DFT results

* sigma-9 (221)[1-10] symmetric tilt grain boundary in bcc Mo containing C, one segregated atom for every 0.89 nm² of boundary: DFT (PBEsol) (remark: the same calculation in r2SCAN missed its lab check) solute trapping energy at the most stable trap site relative to an interstitial site in bulk Mo, negative if trapped -2.19 eV
* B at the Mo(110)/TiN(111) coincidence interface with N-terminated TiN, minimum-energy interstitial site, 1 solute atom/0.98 nm², supercell matching 14:13 surface cells, rotation θ = 0.8°, ε(TiN) = 0.2%, -2.7%: DFT (r2SCAN) (remark: not checked against measurements; an idealized interface, with no sites tried inside the TiN) segregation energy from interstitial solution in bulk molybdenum (negative when the solute is bound) -1.64 eV
* interfacial O in the Mo(110)/Ta-TaN(0001) coincidence interface (Ta-terminated TaN, WC structure type), interfacial solute density of one atom per 1.05 nm², 15:14 surface cells in coincidence at 0.4°, TaN side strained by 1.4% and -0.7%: RPBE (remark: not checked against measurements; an idealized interface, with no sites tried inside the TaN) solute trapping energy at the most stable trap site relative to an interstitial site in bulk Mo, negative if trapped -2.29 eV
* N at the coincidence interface of Mo(110) with N-terminated wurtzite AlN(000-1), interfacial solute density of one atom per 0.84 nm², 6:5 surface cells in coincidence at 19.5°, AlN side strained by 1.4% and -0.6%: RPBE (remark: not checked against measurements; an idealized interface, with no sites tried inside the AlN) solute trapping energy at the most stable trap site relative to an interstitial site in bulk Mo, negative if trapped -1.48 eV